With PBEsol, we obtain for S in an interstitial site at the mixed dislocation with b = (1/2)⟨111⟩ and a 71° angle between line and Burgers vector in elemental tantalum [No. 229] (dislocation with b = 1/2⟨111⟩ lying along ⟨111⟩ in the (110) slip plane, defect–image distance 8.5 Å along the line) a nearest-neighbor distance of S at the dislocation core of 2.33 angstrom, a q_Löwdin(S) at the dislocation core of 0.13 e, a core-centre distance of the minimum-energy site of 1.5 angstrom and an excess Voronoi volume of its most stable site in the clean dislocation core of 5.1 %. Calculations on S on Rh's site at the 1/2⟨110⟩ edge dislocation in Rh [Fm-3m] (Burgers vector 1/2⟨110⟩, line along ⟨112⟩, glide plane (111), one defect per 9.3 Å of line) with PBEsol yield a nearest-neighbor distance of S at the dislocation core of 2.27 angstrom, a q_Löwdin(S) at the dislocation core of 0.05 e, a core-centre distance of the minimum-energy site of 3.6 angstrom and an excess Voronoi volume of its most stable site in the clean dislocation core of -2.2 %. With r2SCAN, we obtain for S substituting for C at the C-core Lomer edge dislocation in carborundum [No. 216] (Burgers vector 1/2⟨110⟩, line along ⟨110⟩, glide plane (001), core structure: 5/7 ring, one defect per 12.3 Å of line) (remark: the crystal between the cell's cores is strongly sheared) a nearest-neighbour distance of S in the bulk, charge state +2 of 2.18 angstrom and a Lowdin charge of S, bulk defect in charge state +2 of 0.02 e.